Computed values

| Crystal | Symmetry | Theory | Average distance from Br to its 2 nearest neighbors [Å] | Average distance from I to its 2 nearest neighbors [Å] |
|---|---|---|---|---|
| Br3F4Ge4I | Cm | r2SCAN+rVV10 | 2.662 | 2.846 |
| ordered BaO4I0.5Br1.5 | C2 | r2SCAN | 1.729 | 1.870 |